Calculated properties

crystal	space group	system	functional	unrelaxed defect formation energy [eV]	change in total magnetic moment [Bohr magnetons]
Sr3As2	Pnma	neutral As vacancy (V_As), site 4c at 0.15 0.25 0.3, As-rich	r²SCAN+rVV10	4.16	1
IrGe	Pnma	neutral Ir vacancy (V_Ir), Ir-rich	r2SCAN	1.09	0.0